DFT results

## iPrOH adsorbed on bare β-Ga2O3(010), adsorbed without dissociation, 0.73/nm²
r2SCAN+rVV10 results
remark: the surface is metastable, as it has a lower form
shortest bond from adsorbate O to surface Ga: 1.94 Å
shortest hydrogen bond (O-H···O, from the adsorbate's H to the acceptor): 1.50 Å
largest change in O-H bond length on adsorption: 0.083 Å
largest change in C-O bond length on adsorption: 0.034 Å